| formula | space group | case | method | remark | ΔE_f [eV] |
|---|---|---|---|---|---|
| MgZn₄Se₄Te | Cm, monoclinic | neutral Li interstitial defect, 30-atom cell, from the pure elements | r2SCAN+SOC | doubtful: it includes the strain energy of another functional's geometry | 0.8 |